Calculated properties

According to r2SCAN, Pt10AlGaAs2 (I4/mmm) (on the lattice of Ni10AlGaAs2) has a ⟨d$_{NN}$⟩ of 2.357 angstrom and an average distance from the Pt site to its first coordination shell of 2.527 angstrom.
At the HSE06 level, MgIn$_2$HfO$_6$ (R-3, No. 148) (-1.5% uniaxial strain along [1-100], other dimensions held) shows a ⟨d$_{NN}$⟩ of 2.074 angstrom, a shortest O nearest-neighbour distance of 2.069 angstrom and a maximum first-shell O–neighbour separation r$_{max}$ of 2.373 angstrom.
According to HSE06, SiC$_2$N$_4$ (Pn-3m, No. 224) (+3.6% biaxial strain in the (111) plane, other dimensions held) has a ⟨d$_{NN}$⟩ of 1.288 angstrom, a shortest C nearest-neighbour distance of 1.214 angstrom and a maximum first-shell C–neighbour separation r$_{max}$ of 1.217 angstrom.
According to PBEsol, Y$_2$CoCrO$_6$ (R-3, No. 148) (on the lattice of La2CoCrO6) has a ⟨d$_{NN}$⟩ of 2.009 angstrom and an Y-site bond length averaged over the 9 nearest neighbours of 2.556 angstrom.
At the HSE06 level, CsRbSn$_2$O$_3$ (R-3m, No. 166) (+2.4% shear strain between [1-100] and [0001]) shows a ⟨d$_{NN}$⟩ of 2.362 angstrom, a shortest O nearest-neighbour distance of 2.048 angstrom and a maximum first-shell O–neighbour separation r$_{max}$ of 2.054 angstrom.
According to PBEsol, AlB2-type chromium diboride (P6/mmm, No. 191) (+1% uniaxial strain along [0001], other dimensions held) has a ⟨d$_{NN}$⟩ of 1.902 angstrom, a shortest B nearest-neighbour distance of 1.725 angstrom and a maximum first-shell B–neighbour separation r$_{max}$ of 1.725 angstrom.
At the PBEsol level, Co$_3$Cu$_3$Al$_2$ (Amm2, No. 38) (+1.5% biaxial strain in the (001) plane, other dimensions held) shows a ⟨d$_{NN}$⟩ of 2.508 angstrom, a shortest Al nearest-neighbour distance of 2.512 angstrom and a maximum first-shell Al–neighbour separation r$_{max}$ of 2.595 angstrom.
According to PBEsol, FeCo$_3$Al$_2$ (P4/mmm, No. 123) (+1% uniaxial strain along [001], other dimensions held) has a ⟨d$_{NN}$⟩ of 2.437 angstrom, a shortest Al nearest-neighbour distance of 2.458 angstrom and a maximum first-shell Al–neighbour separation r$_{max}$ of 2.479 angstrom.
According to PBEsol, BaLa$_4$Y$_4$ (I4/mmm, No. 139) (on the lattice of BaEu4Y4) has a ⟨d$_{NN}$⟩ of 3.566 angstrom and a La-site bond length averaged over the 12 nearest neighbours of 3.639 angstrom.
According to r2SCAN, MnP-type zirconium monotelluride (+1.5% shear strain between [010] and [001]) has a ⟨d$_{NN}$⟩ of 2.885 angstrom, a shortest Zr nearest-neighbour distance of 2.885 angstrom and a maximum first-shell Zr–neighbour separation r$_{max}$ of 3.271 angstrom.
According to PBEsol, Co$_3$Pd$_4$Ni (Pmm2, No. 25) (+1% uniaxial strain along [010], other dimensions held) has a ⟨d$_{NN}$⟩ of 2.566 angstrom, a shortest Pd nearest-neighbour distance of 2.558 angstrom and a maximum first-shell Pd–neighbour separation r$_{max}$ of 2.689 angstrom.
According to r2SCAN, Cd$_3$Hg$_2$SSe$_4$ (R3m, No. 160) (+2% uniaxial strain along [0001], other dimensions held) has a ⟨d$_{NN}$⟩ of 2.649 angstrom, a shortest Se nearest-neighbour distance of 2.665 angstrom and a maximum first-shell Se–neighbour separation r$_{max}$ of 2.699 angstrom.
According to r2SCAN, NbMoAl$_6$ (P4/mmm, No. 123) (-4.5% uniaxial strain along [001], other dimensions held) has a ⟨d$_{NN}$⟩ of 2.694 angstrom, a shortest Mo nearest-neighbour distance of 2.694 angstrom and a maximum first-shell Mo–neighbour separation r$_{max}$ of 2.749 angstrom.
At the r2SCAN level, CsLiHg$_4$Bi$_2$ (P3m1, No. 156) (on the lattice of CsNa4LiBi2) shows a ⟨d$_{NN}$⟩ of 3.152 angstrom and an average distance from the Hg site to its first coordination shell of 3.392 angstrom.
According to PBEsol, MgNi$_2$O$_3$ (Cmmm, No. 65) (on the lattice of MgCu2O3) has a ⟨d$_{NN}$⟩ of 1.921 angstrom and a Ni-site bond length averaged over the 4 nearest neighbours of 1.902 angstrom.
According to PBEsol, FePd4Ni4 (C2/m) (+2% biaxial strain in the (100) plane, other dimensions held) has a ⟨d$_{NN}$⟩ of 2.563 angstrom, a shortest Fe nearest-neighbour distance of 2.609 angstrom and a maximum first-shell Fe–neighbour separation r$_{max}$ of 2.722 angstrom.
At the r2SCAN level, Ta$_2$Nb$_2$CN$_3$ (Cm, No. 8) (-3% uniaxial strain along [100], other dimensions held) shows a ⟨d$_{NN}$⟩ of 2.161 angstrom, a shortest Ta nearest-neighbour distance of 2.150 angstrom and a maximum first-shell Ta–neighbour separation r$_{max}$ of 2.219 angstrom.
At the r2SCAN level, La$_4$PtSe$_3$ (Cmmm, No. 65) (+1% uniaxial strain along [010], other dimensions held) shows a ⟨d$_{NN}$⟩ of 3.005 angstrom, a shortest Se nearest-neighbour distance of 3.039 angstrom and a maximum first-shell Se–neighbour separation r$_{max}$ of 3.162 angstrom.
According to r2SCAN, V₂RuIrRh₈ (C2/m) (applied [100]–[010] shear of +2.4%) has a ⟨d$_{NN}$⟩ of 2.635 angstrom, a shortest V nearest-neighbour distance of 2.633 angstrom and a maximum first-shell V–neighbour separation r$_{max}$ of 2.711 angstrom.
At the r2SCAN level, Sc$_5$C (R-3m, No. 166) (+3% shear strain between [11-20] and [1-100]) shows a ⟨d$_{NN}$⟩ of 2.767 angstrom, a shortest C nearest-neighbour distance of 2.263 angstrom and a maximum first-shell C–neighbour separation r$_{max}$ of 2.295 angstrom.
According to r2SCAN, Ta$_5$NbC$_3$ (P31m, No. 157) (on the lattice of Hf5NbC3) has a ⟨d$_{NN}$⟩ of 2.258 angstrom and a Ta-site bond length averaged over the 3 nearest neighbours of 2.263 angstrom.
At the PBEsol level, DyCsSe$_2$ (R-3m, No. 166) (on the lattice of DyTlSe2) shows a ⟨d$_{NN}$⟩ of 2.920 angstrom and a Cs-site bond length averaged over the 6 nearest neighbours of 3.318 angstrom.
At the r2SCAN+rVV10 level, Ga$_3$N$_2$P (R32, No. 155) (on the lattice of Ga3N2As) shows a ⟨d$_{NN}$⟩ of 1.917 angstrom and a P-site bond length averaged over the 3 nearest neighbours of 2.280 angstrom.
At the r2SCAN level, zirconium dodecaboride (Fm-3m, No. 225) (+2.4% biaxial strain in the (111) plane, other dimensions held) shows a ⟨d$_{NN}$⟩ of 1.790 angstrom, a shortest Zr nearest-neighbour distance of 2.772 angstrom and a maximum first-shell Zr–neighbour separation r$_{max}$ of 2.807 angstrom.